Simulation summary

With PBE, we obtain for HfZrO4 (Pc) (+1% uniaxial strain along [010]) a unit-cell parameter a of 5.096 Å, a b lattice parameter of 5.127 Å, a c of 5.283 Å, a ρ_calc of 8.029 g/cc, an average distance from each atom to its closest neighbor of 2.082 Å and a shortest Zr–X distance (X in the first shell) of 2.043 Å.

With r2SCAN, we obtain for WNi (No. 123) (biaxially strained by -1.6% in the (001) plane) a lattice strain Δd/d_0 of the (001) planes of 2.121 %.